DFT results

Q: What does DFT-r2SCAN give for Zr8CoNi3Pd4Sn8 in I-4m2?
A: The mass density is 7.98 g/cm3, the E_compound − E_competing phases is 12 meV per atom, the E_coh per atom is 5.21 eV/atom and the DOS at EF is 0.30 per eV per atom.

Task: estimate the r²SCAN+rVV10 result for RbSbO₃ in R3̄.
Answer: mass density 5.19 g/cm3, E_compound − E_competing phases -47 meV per atom and E_coh per atom 4.23 eV/atom

Q: What does DFT-r2SCAN give for Ir₂Nb₉N₈ in R3m?
A: The mass density is 10.03 g/cm3, the E_compound − E_competing phases is 88 meV per atom, the E_coh per atom is 6.94 eV/atom and the DOS at EF is 0.26 per eV per atom.

Task: estimate the DFT-r2SCAN result for MnCo₃NiAl₅ in R3m.
Answer: mass density 5.85 g/cm3, E_compound − E_competing phases 41 meV per atom, E_coh per atom 4.49 eV/atom and DOS at EF 0.26 per eV per atom

Task: estimate the DFT-r2SCAN result for NbN in Pm-3m.
Answer: mass density 6.97 g/cm3, E_coh per atom 6.34 eV/atom and DOS at EF 0.846 per eV per atom
In the lab, NbN (phase not stated) shows a cohesive energy of 7.51 eV per atom. In the lab, NbN (δ, cubic, Fm-3m) shows a density of 8.3 g/cm³.

Task: estimate the r²SCAN+rVV10 result for Sr₂CdS₃ in P3̄m1.
Answer: mass density 4.33 g/cm3, E_compound − E_competing phases 48 meV per atom and E_coh per atom 4.27 eV/atom

Q: What does r²SCAN+rVV10 give for CsThIr₃Si₃ in P4/nmm?
A: The mass density is 8.98 g/cm3, the E_coh per atom is 6.44 eV/atom and the DOS at EF is 0.352 per eV per atom.

Task: estimate the DFT-r2SCAN result for Ba₃Mo₂O₆N₂ in R3̄m.
Answer: mass density 5.45 g/cm3, E_compound − E_competing phases 9 meV per atom and E_coh per atom 5.74 eV/atom

Task: estimate the DFT-r2SCAN result for CaLaN3 in P4/nmm.
Answer: mass density 4.69 g/cm3, E_compound − E_competing phases 56 meV per atom and E_coh per atom 5.02 eV/atom

Task: estimate the r²SCAN+rVV10 result for Tl2NbSe2 in R3m.
Answer: mass density 8.64 g/cm3, E_compound − E_competing phases 40 meV per atom, E_coh per atom 4.03 eV/atom and DOS at EF 0.40 per eV per atom

Task: estimate the DFT-r2SCAN result for SnWO4 in C2/c.
Answer: mass density 6.82 g/cm3, E_compound − E_competing phases 75 meV per atom and E_coh per atom 5.71 eV/atom

Task: estimate the DFT-r2SCAN result for MgAs₂O₅ in P1̄.
Answer: mass density 3.62 g/cm3, E_compound − E_competing phases 40 meV per atom and E_coh per atom 4.47 eV/atom

Q: What does DFT-r2SCAN give for AcPtGa₃ in I4mm?
A: The mass density is 9.99 g/cm3, the E_compound − E_competing phases is 6 meV per atom, the E_coh per atom is 4.42 eV/atom and the DOS at EF is 0.42 per eV per atom.

Task: estimate the r²SCAN+rVV10 result for GdAgHg₂₂Cd₈S₃₂ in P4̄2m.
Answer: mass density 6.70 g/cm3, E_compound − E_competing phases 55 meV per atom and E_coh per atom 2.48 eV/atom

Task: estimate the r²SCAN+rVV10 result for AlTaWO₆ in Cmmm.
Answer: mass density 8.57 g/cm3, E_compound − E_competing phases 73 meV per atom and E_coh per atom 6.99 eV/atom

Task: estimate the DFT-r2SCAN result for Ca₄HfGeO₈ in P2₁/m.
Answer: mass density 4.92 g/cm3 and E_coh per atom 6.06 eV/atom